GFN1-xTB (tight binding) run on 2H-WSe2 [P63/mmc], +3% biaxial strain in the (0001) plane, other dimensions held finished: calculated band gap = 1.23 eV; vs experimental value: unstrained WSe2 (P63/mmc): band gap = 1.2 eV (indirect)
SCAN run on BiTaSe4 [P-6m2, hexagonal] finished: density of states within about 0.2 eV of the Fermi level = 0.709 states/eV per atom